Simulation summary

compound, space group, case, functional, d_min(Sc–Sc) [angstrom], shortest Sc–Al distance [angstrom], d_min(Al–Al) [angstrom]
Al₃Sc, Pm-3m, "vacancies created by randomly removing Al atoms, c = 12.0/100 per lattice site, or 16% relative to Al sites only", PBEsol, 3.61, 2.78, 2.75